{"formula": "C2 Hf3 Pb2", "sg": "No. 187", "xc": "r2SCAN", "volumetric mass density [g cm⁻³]": 12.61, "energy above the convex hull of competing phases [meV atom⁻¹]": 23, "cohesive energy [eV/atom]": 6.44, "density of states at the Fermi level [per eV per atom]": 0.25}
{"formula": "Ag1 F6 H4 N1 Zn2", "sg": "No. 31", "xc": "derived from HSE06, and from the study of self-trapping (r2SCAN, with the carrier's self-interaction removed), with any spin-orbit correction", "calculated separation of the self-trapped hole level from the CBM (any SOC correction included in the gap) [eV]": 0.72}
{"formula": "Ag1 F8 In1 Zr1", "sg": "No. 2", "case": "(0 1 -2) facet", "xc": "r2SCAN", "E_surf [J m-2]": 0.5}
{"formula": "Al3 Mn1 Ta2", "sg": "No. 166", "case": "(10-11) facet", "xc": "r2SCAN", "E_surf [J m-2]": 2.1}
{"formula": "Be1 Cd1 Te2", "sg": "No. 29", "case": "(1 1 0) facet", "xc": "r2SCAN+rVV10", "E_surf [J m-2]": 0.5}
{"formula": "Ba1 Pd1 Zn1", "sg": "No. 194", "xc": "PBEsol", "magnetic moment per atom [μB/atom]": 0.0}
{"formula": "Bi1 In1 Li4 O6", "sg": "No. 13", "xc": "r2SCAN", "shear modulus μ [GPa]": 58, "Young's modulus E [GPa]": 145}
{"formula": "SiB4CP4", "sg": "Cm", "case": "(31-2) surface", "xc": "r2SCAN+rVV10", "remark": "may be polar", "E_surf [J m-2]": 2.9}
{"formula": "N2 Po1 Zr2", "sg": "No. 11", "case": "without spin polarization", "xc": "r2SCAN", "calculated minimum vertical gap between the valence and conduction bands [eV]": 0.76}
{"formula": "Ba14 Gd1 K1 O40 Sc16", "sg": "No. 6", "xc": "r2SCAN", "mean atomic volume [Å³/atom]": 15}
{"formula": "LiScC", "sg": "F-43m", "xc": "TASK", "calculated Eg^dir − Eg (TASK) [eV]": 0.00}
{"formula": "F6 In2 Na1 Rb1", "sg": "No. 7", "xc": "r2SCAN+rVV10", "E_form [eV/atom]": -2.8}